Compound & Symmetry & Theory & Result \\
\hline
Y$_6$FeSn$_2$ & P$\bar{6}$2m, #189 & r²SCAN & sizes of spin moments (with spin-orbit coupling, Y) 0.28 μB; sizes of spin moments (with spin-orbit coupling, Fe) 2.93 μB; net spin moment (with spin-orbit coupling) 1.07 μB per formula unit \\
Sr$_4$MnF$_{10}$ & I4/m, #87 & r²SCAN+U & electrons per atom (filled shells, Mn 3d) 5.1; band centre from the valence band top (filled shells, Mn 3d) -1.10 eV; electrons per atom (filled shells, F 2p) 5.8; band centre from the valence band top (filled shells, F 2p) -2.47 eV \\